r2SCAN with a full core hole predicts that an O atom (of a hydroxyl; neighbours Zn at 1.98 Å (which has 4 O), Zn at 2.00 Å (4 O), In at 2.20 Å (5 O); H at 1.007 Å; 1.01 Å from the defect) at interstitial H (charge +1; as a hydroxyl; nearest metals Zn at 2.4 Å, Zn at 2.4 Å, In at 2.6 Å, Ga at 2.7 Å and In at 2.9 Å) in amorphous In-Ga-Zn oxide (In:Ga:Zn = 5:1:6) (1 eV broadening, energy scale calibrated to ZnO's measured peak) (remark: not checked against measurements; a learned potential made the glass) has an absorption cross-section at the only O K-edge peak of 1.56 Mb.
HSE06 on r2SCAN geometries gives Si_Ga at the P core of the 90° Shockley partial dislocation in GaP (gallium phosphide) (space group F-43m, no. 216) (Burgers vector 1/6⟨112⟩, line along ⟨110⟩, glide plane (111), core structure: glide set, with the double-period reconstruction, one defect per 15.4 Å of line) (remark: not checked against measurements; includes the potential of a charged line, which depends on the cell) a +1/-1 charge-state transition energy at the dislocation core, referenced to the bulk valence band edge of 1.06 eV, a -1/-2 charge-state transition energy at the dislocation core, referenced to the bulk valence band edge of 1.32 eV and a -2/-3 charge-state transition energy at the dislocation core, referenced to the bulk valence band edge of 1.44 eV.